First-principles data

r2SCAN with the coupling to phonons predicts that cubic ThPb3 (Pm-3m) has an electronic specific heat coefficient γ calculated with r2SCAN of 15.11 mJ/(mol K²).